## amorphous phase of In-Ga-Zn-O with 1:4:1 cation stoichiometry, Ga atom (neighbours O at 1.90, 1.90, 1.94, 1.95 and 1.95 Å; nearest metal Ga at 2.89 Å; 4.53 Å from the defect) at an O vacancy (charge +1; the missing O was bonded to 1 In, 2 Ga and 1 Zn; nearest metals Ga at 1.7 Å, Zn at 2.0 Å, Ga at 2.3 Å, In at 2.4 Å and Ga at 3.5 Å)
DFT (r2SCAN) results
remark: not checked against measurements; a learned potential made the glass; this method's Ga and In couplings were 30 to 70% too small in two measured radicals; the isotropic part lacks core polarization; this form is never the stable one in HSE06
isotropic component of the ⁶⁹Ga hyperfine coupling tensor: 60.4 MHz
⁶⁹Ga principal hyperfine coupling (smallest in magnitude): 57.8 MHz
intermediate-magnitude principal component of the gallium-69 hyperfine interaction: 58.2 MHz
⁶⁹Ga HFC tensor principal value of greatest magnitude: 65.3 MHz

## amorphous phase of In-Ga-Zn-O with 1:3:2 cation stoichiometry, Ga atom (neighbours O at 1.85, 1.86, 1.91 and 1.94 Å; H at 1.95 Å; nearest metal In at 2.99 Å; 1.92 Å from the defect) at an O vacancy holding one H (charge 0; as H on metal; the missing O was bonded to 2 Ga and 1 Zn; nearest metals Ga at 1.9 Å, Zn at 1.9 Å, Ga at 2.5 Å, Ga at 3.2 Å and In at 3.4 Å)
HSE06 on r²SCAN geometries results
remark: not checked against measurements; a learned potential made the glass; this method's Ga and In couplings were 30 to 70% too small in two measured radicals; the isotropic part lacks core polarization; this form is never the stable one in HSE06
isotropic component of the ⁶⁹Ga hyperfine coupling tensor: 70.9 MHz
⁶⁹Ga principal hyperfine coupling (smallest in magnitude): 66.9 MHz
intermediate-magnitude principal component of the gallium-69 hyperfine interaction: 67.0 MHz
⁶⁹Ga HFC tensor principal value of greatest magnitude: 78.8 MHz

## amorphous In-Ga-Zn oxide (In:Ga:Zn = 2:3:1), Ga atom (neighbours O at 1.81, 1.81 and 1.83 Å; nearest metal Ga at 3.12 Å; 1.88 Å from the defect) at an O vacancy holding one H (charge 0; as H on metal; the missing O was bonded to 1 In and 2 Ga; nearest metals Ga at 1.8 Å, Ga at 1.9 Å, In at 2.2 Å, Ga at 3.5 Å and Ga at 3.8 Å)
LAK on r²SCAN geometries results
remark: not checked against measurements; a learned potential made the glass; the isotropic part lacks core polarization; this form is never the stable one in HSE06
isotropic component of the ⁶⁹Ga hyperfine coupling tensor: 342 MHz
⁶⁹Ga principal hyperfine coupling (smallest in magnitude): 306 MHz
intermediate-magnitude principal component of the gallium-69 hyperfine interaction: 307 MHz
⁶⁹Ga HFC tensor principal value of greatest magnitude: 415 MHz

## amorphous In-Ga-Zn oxide (In:Ga:Zn = 1:3:6), Ga atom (neighbours O at 1.85, 1.88, 1.92 and 2.02 Å; H at 1.85 Å; nearest metal Zn at 2.86 Å; 1.85 Å from the defect) at an O vacancy holding one H (charge 0; as H on metal; the missing O was bonded to 1 In, 1 Ga and 2 Zn; nearest metals Zn at 1.7 Å, Zn at 1.9 Å, Ga at 2.2 Å, In at 2.3 Å and Zn at 2.8 Å)
DFT (r2SCAN) results
remark: not checked against measurements; a learned potential made the glass; it may ionize in a larger cell; this method's Ga and In couplings were 30 to 70% too small in two measured radicals; the isotropic part lacks core polarization; this form is never the stable one in HSE06
isotropic component of the ⁶⁹Ga hyperfine coupling tensor: 213 MHz
⁶⁹Ga principal hyperfine coupling (smallest in magnitude): 199 MHz
intermediate-magnitude principal component of the gallium-69 hyperfine interaction: 199 MHz
⁶⁹Ga HFC tensor principal value of greatest magnitude: 240 MHz